With r2SCAN+rVV10, we obtain for a K3OI(100)/ZnSe(110) junction a work of separation per unit area of 0.687 J m-2, a minimum interfacial distance of 1.84 Å and an interfacial dipole of -1.93 eV. Calculations on a ZrN(100)/Cs2ZrCl6(100) junction with r2SCAN+rVV10 (remark: this method failed a lab check: work of separation) yield a work of separation per unit area of 0.284 J m-2. With r2SCAN+rVV10, we obtain for a BaSe(100)/ZnTe(110) junction a work of separation per unit area of 0.296 J m-2, a minimum interfacial distance of 2.47 Å and an interfacial dipole of -1.31 eV. With r2SCAN+rVV10, we obtain for I41/amd Sn(100) on Fm-3m Ir2P(110), fit 4 a work of separation per unit area of 2.58 J m-2, a minimum interfacial distance of 2.67 Å and a Φ(film) − Φ(substrate) of -1.15 eV.